First-principles data

* tetragonal Au1 Cs2 F6 K1 (space group P4/m, No. 83): r²SCAN+rVV10 formation energy -2.36 eV atom⁻¹
* monoclinic Al1 Li1 O8 Si3 (space group C2, No. 5): r2SCAN formation energy -2.96 eV atom⁻¹